DFT results

LDA gives a (10-10) film of Ti6Bi2P (about 12 Å thick (on the ordered crystal's own axes), with Zr for the outermost Ti) an electron work function of 3.6 eV.

BLYP predicts that the (11-20) surface plane of MoGeO2 (R-3m, rhombohedral) (8.4 Å thick layer) has an electron work function of 3.4 eV.

PBEsol predicts that the (110) surface plane of MgNiSi (Pnma, orthorhombic) (10.1 Å thick layer) has an electron work function of 4.3 eV.

LDA predicts that the (11-20) surface plane of Pt2PdGe4 (R-3m, rhombohedral) (9.9 Å thick layer) has an electron work function of 4.9 eV.

WC predicts that the (110) surface plane of Mg2Pd3Zn (P4/mmm, tetragonal) (6.3 Å thick layer) has an electron work function of 4.2 eV.

AM05 predicts that the (110) surface of Sc3RuAg2 (P4/mmm) (4.6 Å film) has an electron work function of 3.0 eV.

HISS predicts that the (100) surface of Co2AgCu (I4/mmm) (8.9 Å film) has an electron work function of 4.1 eV.

LDA gives the (100) surface plane of MoPtNi2 (I4/mmm, tetragonal) (3.7 Å thick layer) an electron work function of 5.0 eV.

r2SCAN predicts that the (11-20) surface plane of Au5In2Sb2 (P-3m1, trigonal) (8.2 Å thick layer) has an electron work function of 4.3 eV.

HSE06 predicts that the (100) surface plane of Mg4Rh3Cu (I4/mmm, tetragonal) (8.7 Å thick layer) has an electron work function of 4.1 eV.

r2SCAN predicts that the (001) surface plane of Ir2Ni (Pnma, orthorhombic) (15.8 Å thick layer) has an electron work function of 5.1 eV.

r2SCAN predicts that the (10-10) surface plane of La6RuSn2 (P-62m, hexagonal) (21.8 Å thick layer) has an electron work function of 2.4 eV.

HISS gives a (001) surface slab of IrGeSe (~14 Å thick, indexed on the ordered crystal's axes, outermost Se replaced by S) (remark: doubtful: this k-mesh is coarse for a metal) an electron work function of 4.8 eV.

r2SCAN predicts that a (10-10) film of RuZn2Si (about 10 Å thick (on the ordered crystal's own axes), with Rh for the outermost Ru) has an electron work function of 4.3 eV.

r2SCAN predicts that the (110) surface of Ir3Se2Te4 (C2/m) (3.9 Å film) has an electron work function of 4.8 eV.

BEEF-vdW predicts that the (110) surface plane of MgHf3N (Cmcm, orthorhombic) (12.5 Å thick layer) has an electron work function of 3.5 eV.